DFT results

| Crystal | Method | Result |
|---|---|---|
| ScCo (B2) at Co richness 0.25 | Our DFT code (PBE, five facets) | {100} facet fraction 75.3 %; average work function Φ_avg 3.29 eV; surface stress (mean) 0.293 N/m |
| Al3Sc (L12) at Sc richness 0.56 | PBE surface energies in the Wulff construction | {100} facet fraction 31.7 %; surface share of the most exposed facets 53.4 % |
| ZrN (B1) at N richness 0.5 | Our DFT code (PBE, five facets) | {100} facet fraction 98.2 %; average work function Φ_avg 2.40 eV; surface stress (mean) 3.48 N/m |
| PtAl2 (C1) for Al richness = 0.75 | PBE surface energies in the Wulff construction | {100} facet fraction 3.01 %; surface share of the most exposed facets 60.5 % |
| ZrOs (B2) for Os richness = 0.3 | PBE surface energies in the Wulff construction | {100} facet fraction 10.3 % |
| TaC (B1) for C richness = 1 | VASP (PBEsol) | {100} facet fraction 100 %; average work function Φ_avg 3.67 eV; scatter in the work function φ 0 meV; surface stress (mean) 5.24 N/m |
| TiRe (B2) for Re richness = 0.3 | VASP (PBEsol) | {100} facet fraction 88.4 %; average work function Φ_avg 3.45 eV; surface stress (mean) 0.812 N/m |
| ScIr (B2) for Ir richness = 1 | Quantum ESPRESSO (PBE, unrelaxed) | {100} facet fraction 2.85 %; surface share of the most exposed facets 61.2 %; average work function Φ_avg 3.92 eV |
| AuIn2 (C1) at In richness 1 | PBE surface energies in the Wulff construction | {100} facet fraction 1.72 % |
| YZn (B2) for Zn richness = 0.6 | PBE surface energies in the Wulff construction | {100} facet fraction 16.2 % |
| NiAl (B2) at Al richness 1 | PBE surface energies in the Wulff construction | {100} facet fraction 2.36 % |
| RhMg (B2) for Mg richness = 0.8 | Our DFT code (PBE, five facets) | {100} facet fraction 100 %; average work function Φ_avg 3.05 eV; surface stress (mean) -0.0738 N/m |
| AgMg (B2) at Mg richness 0.5 | PBE surface energies in the Wulff construction | {100} facet fraction 22.1 %; surface share of the most exposed facets 70.1 % |
| Cu3Au-type Al3Hf at Hf richness 0.2 | VASP (PBEsol) | {100} facet fraction 27.5 %; surface share of the most exposed facets 52.8 %; average work function Φ_avg 4.28 eV; surface stress (mean) 2.89 N/m |
| SnMg2 (C1) for Mg richness = 0.7 | PBE surface energies in the Wulff construction | {100} facet fraction 0.000 % |
| Al3Zr (L12) at Zr richness 0.5 | Our DFT code (PBE, five facets) | {100} facet fraction 11.6 %; surface share of the most exposed facets 83.9 %; average work function Φ_avg 4.35 eV; surface stress (mean) 2.54 N/m |
| RuAl (B2) for Al richness = 0.95 | PBE surface energies in the Wulff construction | {100} facet fraction 90.5 % |
| CuZn (B2) for Zn richness = 0.7 | PBE surface energies in the Wulff construction | {100} facet fraction 15.2 %; surface share of the most exposed facets 41.6 % |
| TaW (B2) for W richness = 0.2 | Quantum ESPRESSO (PBE, unrelaxed) | {100} facet fraction 17.9 %; average work function Φ_avg 4.62 eV |
| CoGa (B2) for Ga richness = 1 | VASP (PBEsol) | {100} facet fraction 34.6 %; surface share of the most exposed facets 45.4 %; scatter in the work function φ 515 meV; surface stress (mean) 2.57 N/m |